Si4Se3S (space group P1) / PET-OMAD-S (machine-learned potential) (remark: doubtful: it includes the strain energy of another functional's geometry) / energy of mixing from SiSe and SiS in the Cmc21 structure: 2.872 meV/atom